## MgCu9In2 in C2/m
DFT-PBEsol results
electronic density of states near the Fermi level (within about 0.4 eV): 0.376 states/eV per atom

## GaZn2Ag in #160, point defect In_Zn (site 1 of 2), 12.5% In substitution
DFT-PBEsol results
electronic density of states near the Fermi level (within about 0.4 eV): 0.311 states/eV per atom